Simulation summary

kinetic Monte Carlo on PET-MAD (a learned potential) gives oxygen adsorbed on a single atomic layer of molybdenum on tungsten (110) after a dose of 3 langmuir of O<sub>2</sub> at 300 kelvin an oxygen coverage of 0.55 ML. kinetic Monte Carlo on PET-MAD (a learned potential) predicts that oxygen adsorbed on a single atomic layer of rhodium on iridium (111) after a dose of 30 langmuir of O<sub>2</sub> at 400 kelvin has an oxygen coverage of 0.73 ML. kinetic Monte Carlo on PET-MAD (a learned potential) gives oxygen on a monolayer of Pt on Ir(111), after 1000 L of O2 at 450 K an oxygen coverage of 0.43 ML. kinetic Monte Carlo on BEEF-vdW (Quantum ESPRESSO) predicts that oxygen adsorbed on Ti(0001) after dosing 10 L O<sub>2</sub> at 450 K has an oxygen coverage of 0.69 ML. kinetic Monte Carlo on BEEF-vdW (VASP) predicts that oxygen on a monolayer of Pt on Ru(0001), after 10 L of O2 at 450 K has an oxygen coverage of 0.00 ML. kinetic Monte Carlo on r2SCAN (our DFT code) predicts that oxygen adsorbed on a single atomic layer of palladium on gold (111) after a dose of 30 langmuir of O<sub>2</sub> at 400 kelvin has an oxygen coverage of 0.17 ML. kinetic Monte Carlo on the mean of r2SCAN and BEEF-vdW predicts that oxygen adsorbed on Ru(0001) after dosing 3 L O<sub>2</sub> at 350 K has an oxygen coverage of 0.28 ML. kinetic Monte Carlo on the mean of r2SCAN and BEEF-vdW predicts that oxygen on V(110), after 300 L of O2 at 250 K (remark: a bulk oxide is more stable) has an oxygen coverage of 1 ML. kinetic Monte Carlo on PET-MAD (a learned potential) gives oxygen adsorbed on Mo(110) after dosing 300 L O<sub>2</sub> at 200 K an oxygen coverage of 0.90 ML. kinetic Monte Carlo on the mean of r2SCAN and BEEF-vdW predicts that oxygen on Rh(111), after 10 L of O2 at 450 K has an oxygen coverage of 0.39 ML. kinetic Monte Carlo on PET-MAD (a learned potential) gives oxygen adsorbed on Nb(110) after dosing 100 L O<sub>2</sub> at 300 K an oxygen coverage of 0.87 ML.